* 2H-AlN, nearest-neighbor Ca_{Al}–Li_{Al} pair, charge -2, spin 1/2, about Cs symmetry, nucleus: N with 3 Al at 1.82 to 1.83 Å and 1 Li at 1.98 Å, 3.07 Å from the atom with the most spin, mean of 2 alike: HSE06 hybrid DFT smallest-magnitude principal value of the ¹⁴N hyperfine tensor 1.02 MHz, principal component of A(¹⁴N) with the second-largest magnitude 1.04 MHz, largest-magnitude principal value of the ¹⁴N hyperfine tensor 5.25 MHz, core spin-polarisation contribution to the ¹⁴N Fermi contact term -1.23 MHz